Simulation summary

crystal; space group; case; theory; remark; result
AuAl; #129; (110) slab, slab thickness = 10.0 Å; DFT (LDA); -; average DOS within approximately ±0.2 eV of the Fermi level 0.246 states/eV per atom
Sc4TaP3N2; #44; -; DFT-PBEsol; doubtful: the cell and its end members may not have kept one structure; energy of mixing ΔE_mix (reference states: Sc4TaN5 and Sc4TaP5, both in space group Immm) 254.1 meV per atom